DFT-LDA predicts that PtNiGeSi(010) surface (P2₁/m, no. 11) (7.1 Å thick film) (remark: doubtful: it includes the strain energy of another functional's geometry) has a specific surface energy of 1.79 J m⁻².

GGA-PBEsol gives the (001) face of lithium gallium oxide (LiGaO₂) (P4₁2₁2, no. 92) (9.6 Å thick film) a specific surface energy of 1.44 J m⁻².

PET-OMAD-S (machine-learned potential) predicts that L10 AuCu(110) surface (P4/mmm, no. 123) (12.3 Å thick film) has a specific surface energy of 1.42 J m⁻².

PET-MAD-S 1.6 (machine-learned potential) predicts that TaNbC₂(100) surface (C2/m, no. 12) (9.0 Å thick film) has a specific surface energy of 1.47 J m⁻².

GGA-PBE gives the (10-11) surface of hcp Y (P63/mmc) (13.6 Å film) (remark: doubtful: it includes the strain energy of another functional's geometry) a specific surface energy of 1.00 J m⁻².

GGA-PBE predicts that Co₂AsI(11-20) surface (P-6m2, no. 187) (10.8 Å thick film) (remark: doubtful: it includes the strain energy of another functional's geometry) has a specific surface energy of 0.35 J m⁻².

MACE-MPA-0 (machine-learned potential) gives fcc palladium(111) surface (17.9 Å thick film) a specific surface energy of 1.35 J m⁻². Experimentally, Pd (fcc, Fm-3m) has a mean surface energy of 2.1 J/m².

SevenNet-l3i5+D3(BJ) (machine-learned potential) gives the (11-20) face of strontium nitride fluoride (Sr₂NF) (R-3m, no. 166) (7.6 Å thick film) a specific surface energy of 1.07 J m⁻².

GGA-PBEsol gives the (100) surface of Sr2HfSnO6 (I4/m) (8.5 Å film) a specific surface energy of 1.31 J m⁻².

GGA-PBE gives the (100) surface of GeSc2Te4 (I-4m2) (11.7 Å film) (remark: doubtful: it includes the strain energy of another functional's geometry) a specific surface energy of 0.17 J m⁻².

GGA-PBE predicts that the (10-10) surface of AlCu (R-3m) (6.4 Å film) has a specific surface energy of 0.96 J m⁻².

vdW-DF-C09 predicts that MnP-type nickel monosilicide(001) surface (Pnma, no. 62) (10.9 Å thick film) (remark: doubtful: it includes the strain energy of another functional's geometry) has a specific surface energy of 2.50 J m⁻².

GGA-PBE gives face-centered cubic elemental silver(001) surface (12.4 Å thick film) a specific surface energy of 0.78 J m⁻². As measured, Ag (Fm-3m) has a mean surface energy of 1.12 J/m² (at the melting point).

EAM (force field) predicts that the (111) face of auricupride (AuCu₃) (6.6 Å thick film) has a specific surface energy of 1.32 J m⁻².

WC gives Li₄SrN₂(110) surface (I4₁/amd, no. 141) (6.7 Å thick film) a specific surface energy of 1.58 J m⁻².

PW91 gives GeSiO₄(100) surface (Cmmm, no. 65) (6.1 Å thick film) (remark: doubtful: it includes the strain energy of another functional's geometry) a specific surface energy of 0.77 J m⁻².

GGA-PBE gives PtNi₆(100) surface (C2/m, no. 12) (10.0 Å thick film) (remark: doubtful: it includes the strain energy of another functional's geometry) a specific surface energy of 2.76 J m⁻².

PET-OMat-S (machine-learned potential) gives the (010) face of titanium monosilicide (TiSi) (Cmmm, no. 65) (12.3 Å thick film) a specific surface energy of 1.03 J m⁻².

r2SCAN meta-GGA predicts that theta-aluminum oxide(100) surface (17.4 Å thick film) (remark: doubtful: it includes the strain energy of another functional's geometry) has a specific surface energy of 0.87 J m⁻². Experimentally, Al2O3 (phase not stated) has a mean surface energy of 0.905 J/m² (polycrystal).

r2SCAN meta-GGA predicts that α-germanium monotelluride(11-20) surface (R3m, no. 160) (4.2 Å thick film) (remark: doubtful: it includes the strain energy of another functional's geometry) has a specific surface energy of 0.21 J m⁻².

PBE+D3(BJ) gives alpha-quartz silicon dioxide(0001) surface (16.3 Å thick film) (remark: doubtful: it includes the strain energy of another functional's geometry) a specific surface energy of 2.33 J m⁻². Measurements on SiO2 (quartz, P3121) find a mean surface energy of 0.78 J/m² (powder).

GGA-PBE predicts that V₂CSi(11-20) surface (R-3m, no. 166) (7.2 Å thick film) (remark: doubtful: it includes the strain energy of another functional's geometry) has a specific surface energy of 2.36 J m⁻².

PET-MAD-S 1.6 (machine-learned potential) predicts that Ca₃In₂As₄(001) surface (Pnnm, no. 58) (4.3 Å thick film) has a specific surface energy of 0.79 J m⁻².

SevenNet-l3i5 (machine-learned potential) gives Au₄Cu(10-11) surface (R-3m, no. 166) (7.6 Å thick film) a specific surface energy of 0.91 J m⁻². Measurements on Cu0.2Au0.8 (alloy) find a mean surface energy of 1.14 J/m² (1123 K).

GGA-PBE gives the (11-20) surface of Ga2NP (R3m) (5.3 Å film) a specific surface energy of 0.65 J m⁻².

GGA-PBEsol gives the (101) surface of W2B (I4/mcm) (7.2 Å film) a specific surface energy of 3.67 J m⁻².

r²SCAN+D3(BJ)-ATM predicts that TiAgAl₂(110) surface (P4/mmm, no. 123) (4.1 Å thick film) has a specific surface energy of 1.60 J m⁻².

r²SCAN+D3(BJ) gives the (11-20) surface of Al4PAs2Sb (P3m1) (10.2 Å film) (remark: doubtful: it includes the strain energy of another functional's geometry) a specific surface energy of 0.79 J m⁻².

GGA-PBEsol predicts that SrGaAl(11-20) surface (P-6m2, no. 187) (10.9 Å thick film) has a specific surface energy of 1.09 J m⁻².

PET-MAD-S 1.6 (machine-learned potential) gives the (001) surface of In (Im-3m) (11.2 Å film) a specific surface energy of 0.47 J m⁻². Measurements on In (I4/mmm) find a mean surface energy of 0.63 J/m² (generally measured just below melting point).

DFT-LDA predicts that the (010) surface of InGaAl2Sb4 (Cm) (4.4 Å film) (remark: doubtful: it includes the strain energy of another functional's geometry) has a specific surface energy of 0.53 J m⁻².

CHGNet 0.3.0 (machine-learned potential) gives GaAlS₃(001) surface (C2/m, no. 12) (20.6 Å thick film) a specific surface energy of 0.41 J m⁻².